Simulation summary

1. single Ru adatom on the Cu(111) surface whose outermost layer is one-quarter Zn: r2SCAN+rVV10 (remark: the added element's arrangement is assumed) shortest distance to an Cu atom at the most stable adsorption site 2.38 angstrom, vertical distance above the outermost atom of the clean surface, at the minimum-energy site 1.70 angstrom, net Bader charge at the lowest-energy adsorption site 0.01 e, magnitude of the Hirshfeld atomic spin population N↑ − N↓ of the adatom at the minimum-energy site 2.32 μB